Computed values

We ran r2SCAN+rVV10 on ferroelectric t-KNbO3(001) (P4mm) between (001)-oriented iridium plates with no voltage across them (17 cation planes thick, ending in KO, fcc Ir strained to fit the film, abrupt single-domain model) (remark: not checked against measurements; carriers spilled into the film in r2SCAN+rVV10, so barriers and fields reflect a pinned band edge, not the interface) and found that its out-of-plane polarization ratio P_mid-film/P_bulk is 86 %.
When YPd2Si2 in I4/mmm, no. 139 is calculated with r2SCAN with spin–orbit coupling + Boltzmann transport (remark: the same calculation in r2SCAN missed its lab check), the phonon-limited electrical resistivity along a at 373 K is 27.3 μΩ cm, the phonon-limited electrical resistivity along c at 373 K is 11.4 μΩ cm and the orientationally averaged phonon-limited resistivity at 373 K is 18.7 μΩ cm.
We ran r2SCAN on HSE06 geometries on the Zn vacancy in InGaZnO4 in P2/m, no. 10 (Ga and Zn ordered in rows, charge -1, spin 1/2, about Cs symmetry, nucleus: In with 6 O at 2.14 to 2.21 Å, 3.98 Å from the atom with the most spin) (remark: this charge is never the stable one) and found that its ¹¹⁵In nuclear quadrupole coupling constant is 147 MHz and its integrated spin magnetization in the atom's Voronoi volume is 0.000 electrons.
We ran HSE06//r2SCAN+rVV10 on the removal of one surface atom as H2O(g) on (101)-oriented α-cristobalite SiO2 with a starting surface fluorine density of 4.9 atoms/nm² and HF then adsorbed to 4.9 molecules/nm² (1.63 nm² cell) (remark: not checked against measurements; a rebuilt layer, which a real surface needn't reach; an upper bound) and found that its energy cost of removal at the easiest site found, with any ligands abstracted from the surface is 0.12 eV.
We ran ωB97M-V/SMD//B3LYP-D4 with no outer waters on [Cu(C4H4NO2)(H2O)4]⁺(aq) (square pyramidal, doublet, ligand bound by 1 amide N; ligand, in any protonation state: succinimidate) and found that its highest occupied molecular orbital (HOMO) energy is -10.390 eV, its E(LUMO) (may correspond to a diffuse state) is -0.910 eV, its Gibbs energy of solvation in a continuum solvent is -328.8 kJ mol⁻¹ and its dipole moment about the center of mass is 10.69 D.
When S substituting for W at the coincidence interface of tetragonal WSi2(110) with Si-terminated 3C-SiC(111) (one solute atom per 0.71 nm², matched at 4:9 surface cells, rotated by 0.2°, SiC strained by -1.7% and -2.5%) is calculated with r²SCAN (remark: not checked against measurements; an idealized interface, with no sites tried inside the SiC; the solute relaxes over 1 Å off that site), the ΔE_seg for the lowest-energy segregation site, bulk WSi2 substitutional reference (negative = attractive) is -4.05 eV.
We ran harmonic transition-state theory on RPBE//rev-vdW-DF2 on HCOOH* → CHOH* + O* on Mo(110) precovered with 7.1 F/nm² (1.12 nm² cell) (remark: the barrier may be too high, as the path starts above the reactants' lowest state; the layer rearranges into a higher form than its reference, and a lower one may exist; any barrier to entering the layer is left out) and found that its log10(sr) at 300 °C, with sr the reactive sticking coefficient without blocking by the layer is -7.0.
When the etch step (*NH)2(*O)Si(OH) + HF(g) + HF(g) → (*NH)(*O)SiF(OH) + *NH2 + HF(g) (HF breaking the Si-N back bond, with a second HF as the proton's relay) on non-crystalline Si2N2O with functional groups at areal densities of 1.7 nm⁻² (NH2), 3.4 nm⁻² (OH) and 3.4 nm⁻² (NH) (at the Si that starts bonded to O at 1.62, O at 1.66, N at 1.70 and N at 1.73 Å, whose 1.73 Å bond breaks, 1.18 nm² cell) is calculated with r2SCAN+rVV10 (remark: its edge-sharing tetrahedra may be unusually reactive; one patch of a glass that a learned potential made; one site of one small amorphous model; the surface is metastable, as it has a lower form), the highest occupied energy level of the slab relative to vacuum after the reaction step and removal of any gaseous product is -5.31 eV, the lowest unoccupied eigenvalue of the reacted slab, referenced to the vacuum level, with no gas-phase products present is -0.89 eV and the Δμ per cell along the outward normal (final minus initial surface, any gaseous product removed) is 0.18 e Å.
When adsorption of SiCl4 on GaAs(100)-(2×2) with As–As dimers, each bonded to one H (coverage 0.78 per nm², intact) is calculated with RPBE-D3//r2SCAN+rVV10 (remark: not checked against measurements), the Ead (negative values indicate attraction to the surface) is -0.42 eV.
When Si2H6* → SiH3SiH2* + H* on Rh(111) precovered with 6.0 Cl/nm² (1.01 nm² cell) is calculated with harmonic transition-state theory on RPBE//rev-vdW-DF2 (remark: it may split as it lands; the saddle has no imaginary mode on a rigid slab; the saddle is mainly another motion than the bond's breaking; the reactant is unbound in this method, so this means little), the base-10 logarithm of the forward reaction rate constant in s⁻¹ at 200 °C is 10.0, the base-10 logarithm of the forward reaction rate constant in s⁻¹ at 300 °C is 10.3 and the base-10 logarithm of the forward reaction rate constant in s⁻¹ at 400 °C is 10.5.
When B–F bond cleavage in [B(OH)2F-F]⁻ by OH⁻ in aqueous solution (3 further explicit waters, etchant at 1 mol/L, dissociative path) is calculated with ωB97M-V/C-PCM//B3LYP-D4 (remark: this method missed its lab check; continuum solvation is poor at so high a charge), the Gibbs free energy of the reactant complex relative to the separated reactants at 25 °C is 28.1 kJ mol⁻¹, the Gibbs energy of the first transition state relative to the separated reactants (B-F breaks, 25 °C) is 68.1 kJ/mol, the ΔG of INT relative to isolated reactants at 25 °C (bond broken, vacated site empty) is 33.9 kJ mol⁻¹, the relative Gibbs energy of TS2 (B-O formation and H transfer, 25 °C, separated reactants = 0) is 72.8 kJ mol⁻¹ and the Gibbs free energy of the product complex relative to the separated reactants at 25 °C is -3.9 kJ mol⁻¹.
We ran LAK + Boltzmann transport with a constant mean free path on Cu (r2SCAN structure) (remark: the same calculation in r2SCAN missed its lab check) and found that its initial slope dρ_H/dB of the ordinary Hall resistivity at 295 K (negative if electron-like) is -0.350 ×10⁻¹⁰ m³/C.
When the reaction [C11H19O2]* + Ru(tmm)(CO)3 → [C11H19O2]Ru(tmm)(CO)2* + CO (Ru(tmm)(CO)3 = tricarbonyl(trimethylenemethane)ruthenium) at a full inhibitor layer of 2,2,6,6-tetramethyl-3,5-heptanedione (enol) (bound by Hthd + NH2* → C11H19O2* + NH3; 1.7 per nm²) on a-Si3N4 with an areal density of 4.3 per nm² for NH2 and 4.3 per nm² for NH (1.16 nm² cell, gas at 10 Pa) is calculated with transition-state theory on HSE06-D3(BJ)//r2SCAN+rVV10 (remark: not checked against measurements; an unconfirmed saddle; its edge-sharing tetrahedra may be unusually reactive; one patch of a glass that a learned potential made; the slab has a lower form; with estimated vibrations), the activation energy for reaction out of the adsorbed state from the Arrhenius equation at 250 °C is 2.59 eV, the common logarithm of the forward reaction rate coefficient (per second, from the adsorbed state) at 250 °C is -11.5, the log10(k_rev/s⁻¹) at 250 °C is 8.2 and the log10 of the reaction probability at 250 °C is -25.2.
When an O atom (bonded to 2 Ga and 1 Zn; 2.49 Å from the defect) at an O vacancy holding one H (charge -1; as H on metal; the missing O was bonded to 2 Ga and 1 Zn; nearest metals In at 1.8 Å, Zn at 2.1 Å, Ga at 2.7 Å, In at 3.0 Å and Ga at 3.1 Å) in amorphous mixed oxide of indium, gallium and zinc in the atomic proportions 1:1:2 is calculated with r²SCAN (remark: not checked against measurements; a learned potential made the glass; it may ionize in a larger cell; metals trap two of the electrons, and in HSE06 such forms are almost never as stable as charge +1; without the cell's charged background, about 0.2 eV higher per unit of positive charge; with the core hole its sign may differ), the initial-state oxygen 1s core-electron binding energy minus its mean value in the film without defects is 0.20 eV and the O 1s binding energy shift in the initial-state approximation, relative to the same atom without the defect is -0.11 eV.
When interstitial H in amorphous In-Zn oxide (In:Zn = 1:3) (153-atom sample no. 4, Fermi level at the conduction band minimum, against ½H2) is calculated with HISS (remark: a learned potential made the glass; not checked against measurements; includes a lasting rearrangement of the glass), the minimum E_form over sites (q = -1, hydroxyl next to 2 trapped electrons) is 0.65 eV.
When the reaction O-H* + Ru(tmm)(CO)3 → O-Ru(CO)3(tmm·H)* (Ru(tmm)(CO)3 = tricarbonyl(trimethylenemethane)ruthenium) at a full inhibitor layer of aniline (bound by aniline + OH* → C6H6N* + H2O; 4.2 per nm²) on a-HfO2 with an OH site density of 6.7 sites/nm² (1.19 nm² cell, gas at 10 Pa) is calculated with transition-state theory on HSE06-D3(BJ)//r2SCAN+rVV10 (remark: not checked against measurements; from a constrained structure, not a true saddle; one patch of a glass that a learned potential made; the final products' energy is unknown; with estimated vibrations), the log10(net TOF / s⁻¹) at 150 °C, without competing reactions is -55.4, the log10(net TOF / s⁻¹) at 250 °C, without competing reactions is -45.2 and the log10(net TOF / s⁻¹) at 350 °C, without competing reactions is -38.2.
We ran HSE06-D3(BJ)//r2SCAN+rVV10 on the etch step (*Si)2SiF2 → the surface without it + SiF2(g) (SiF2 leaving; once the site has reacted with 1 F2) on Si(111) with one F on each top Si atom (1.15 nm² cell) (remark: r2SCAN+rVV10 missed its lab check on desorption; an adsorbed atom starts beneath the surface; other bonds change too) and found that its reaction energy to the separated products is 2.66 eV and its product desorption energy is 0.34 eV.
We ran HSE on polar orthorhombic (Pca21) Hf0.5Zr0.5O2 with Gd on 18.8% of the cation sites and compensating vacancies on 4.69% of the O sites (stress-free, one quasi-random Hf13Zr13Gd6O61 cell, single domain, axis 1 the long one and 3 along the polarization as counted from fluorite) (remark: not checked against measurements; the polar phase is strongly distorted; a more distorted form of the stress-free polar phase is lower) and found that its piezoelectric tensor component e33 is -0.39 C/m², its piezoelectric tensor component e31 is -0.15 C/m², its piezoelectric tensor component e32 is -0.44 C/m², its piezoelectric tensor component e15 is -0.01 C/m² and its piezoelectric tensor component e24 is 0.54 C/m².
We ran harmonic transition-state theory on optB88-vdW//rev-vdW-DF2 on the reaction OSiO* → SiO* + O* on Ru(10-15) (remark: the same calculation in rev-vdW-DF2 missed its lab check on barriers) and found that its base-10 logarithm of the forward reaction rate constant in s⁻¹ at 200 °C is 1.2, its base-10 logarithm of the forward reaction rate constant in s⁻¹ at 300 °C is 3.3, its base-10 logarithm of the forward reaction rate constant in s⁻¹ at 400 °C is 4.8 and its log₁₀(k_−1/s⁻¹), reverse step, per site with θ = 1 for each reacting adsorbate, T = 300 °C is 0.9.
When the gas-phase reaction SiHCl3 + N2H4 → SiHCl2NHNH2 + HCl is calculated with PBE0-D3(BJ)//ωB97X-D3(BJ) (remark: the same calculation in ωB97M-V missed its lab check on activation energies), the enthalpy barrier at 298 K with respect to the free reactants on the singlet potential energy surface is 28.0 kJ mol⁻¹.
When V_O near the a-Al2O3/a-In3GaZn2O8 interface (0.4 Å into the amorphous Al2O3 from interface 2, at a site bonded to 2 Al + 2 Zn, Fermi level at the VBM of amorphous In3GaZn2O8, against O2 molecules) is calculated with HSE (remark: one site in one model; a lower structure may be missing; not checked against measurements), the defect formation energy in charge state +2 is -1.29 eV.
When the (201) surface of NiSi in Pnma (outer planes as cut: Ni/Si/Si/Ni at depths of 0.0/0.4/0.6/1.0 Å, axes: 5.2 × 3.4 × 5.6 Å) is calculated with rev-vdW-DF2 (remark: not checked against measurements), the γ_surf is 2.2 J/m2.
When an adsorbed O monomer on clean θ-TaN(0001) (Ta-terminated) is calculated with RPBE (remark: the same calculation in r2SCAN+rVV10 missed its lab check on barriers), the Ea for hopping along the fast-diffusion direction is 0.850 eV.
We ran HSE06 on r2SCAN geometries on an interstitial Ru atom in porous organosilicate glass (SiCOH) with two methyls per three Si atoms (charge +2, Fermi level at mid-gap, mean over cells' lowest sites) (remark: not checked against measurements; the glass is a bond-switching model) and found that its solution energy with a gas-phase Ru atom as reference is 0.65 eV.